Computed values

DD-RSH-CAM run on CaF2 (space group Fm-3m), As on Ca's site (remark: this charge state isn't settled) finished: shortest As–F bond length, q = +3 = 1.67 Å, As dopant offset from the lattice site at q = +3 = 0.52 Å, shortest As–F bond length, q = +1 = 1.87 Å, As dopant offset from the lattice site at q = +1 = 0.35 Å, shortest As–F bond length, q = 0 = 2.07 Å, As dopant offset from the lattice site at q = 0 = 0.01 Å
DFT (r2SCAN) run on α-aluminium trifluoride, As substituting for Al (As_Al) finished: shortest As–F bond length, q = -2 = 1.85 Å, As dopant offset from the lattice site at q = -2 = 0.95 Å, shortest As–F bond length, q = -3 = 1.89 Å, As dopant offset from the lattice site at q = -3 = 1.27 Å
DD-RSH-CAM run on rutile MgF2 (space group P42/mnm), interstitial As finished: shortest As–F bond length, q = +5 = 1.69 Å, shortest As–F bond length, q = +3 = 1.76 Å, shortest As–F bond length, q = +2 = 1.84 Å, shortest As–F bond length, q = +1 = 1.93 Å, shortest As–F bond length, q = 0 = 1.99 Å, shortest As–F bond length, q = -1 = 1.84 Å